- La2Ir2Ni (Immm), (100) surface, 8.5 Å film: DFT (r2SCAN) WF 2.64 eV
- CrIr2Rh (I4/mmm, No. 139): DFT (r2SCAN) density of states within about 0.2 eV of the Fermi energy 0.887 states/eV per atom, Fermi velocity averaged over the Fermi surface 4.757 10⁵ m/s, electron spin polarization in an energy window around E_F 11.96 %, largest single-site spin moment (m_max) 2.119 μB
- Sc6Si2C (Fm-3m, No. 225), (111) surface, 15.0 Å thick film: DFT (PBEsol) WF 3.70 eV
- Ta4Nb4Pb (Imm2): DFT (PBEsol) (remark: doubtful: the cells may differ in a second way, such as a distortion that only some of them made, so their differences needn't come from the stated change) density of states within about 0.4 eV of the Fermi energy 0.947 states/eV per atom, enthalpy of mixing ΔH_mix from the I4/mmm end members Nb8Pb and Ta8Pb -4.265 meV/atom
- Ta6V7 (R-3m, No. 166), (10-11) surface, 12.8 Å thick film: DFT (PBEsol) density of states within about 0.2 eV of the Fermi energy 1.166 states/eV per atom
- CrGeO4 (I4_1md, No. 109), (110) surface, 6.6 Å thick film: r2SCAN+rVV10 (remark: doubtful: it includes the strain energy of another functional's geometry) γ_surf 1.58 J/m^2
- PtAsN (P2_13, No. 198): PET-OMAD-S (machine-learned potential) arithmetic mean of the Voigt and Reuss shear moduli 109.3 GPa, Young's modulus (Voigt–Reuss–Hill average) 277.6 GPa, frequency of the highest optical mode at Γ in the computed cell 655.3 1/cm, enthalpy of mixing ΔH_mix from the Pa-3 end members PtN2 and PtAs2 168.5 meV/atom, ν (Hill average) 0.270, polycrystalline P-wave velocity 5.400 km/s
- SnGe5 (Cmc2_1, No. 36), (110) surface, 12.3 Å layer with hydrogen surface passivation: DFT (PBEsol) surface energy γ relative to the bulk crystal and gas-phase H2 0.394 J/m^2
- FeCo5Ga6 (C2/m, No. 12), Cd(Ga) (next to 6 Co and 2 Fe), substituted fraction x = 1/12: SCAN+rVV10 density of states within about 0.4 eV of the Fermi energy 0.388 states/eV per atom
- Ba2ScRuO6 (Fm-3m, No. 225), Ba(i)⁰, supercell of 30 atoms: DFT (r2SCAN) (remark: not the ground state) maximum displacement of a host atom from its unrelaxed position 0.618 angstrom
- Rb2AuBi (Cmcm, No. 63): hybrid DFT (HSE06) enthalpy of formation -0.46 eV atom⁻¹
- PtNi2Te3Se3 (R3): r2SCAN+rVV10 density of states within about 0.4 eV of the Fermi energy 0.435 states/eV per atom
- V2CAs2 (R-3m, No. 166): vdW-DF-cx density of states within about 0.2 eV of the Fermi energy 0.695 states/eV per atom
- ScIr2Co (C2/m, No. 12): PET-OMat-S (machine-learned potential) c44 126.6 GPa, ν (Hill average) 0.314, polycrystalline P-wave velocity 4.867 km/s, S-wave velocity of the polycrystalline material 2.536 km/s, Debye temperature from elastic constants 346.8 K
- K3LaF6 (C2/m, No. 12): SevenNet-l3i5 (machine-learned potential) enthalpy of formation -3.36 eV atom⁻¹
- Zr3GaN (Cmcm), (110) surface, 12.9 Å film: r2SCAN+D3(BJ)-ATM density of states within about 0.2 eV of the Fermi energy 0.736 states/eV per atom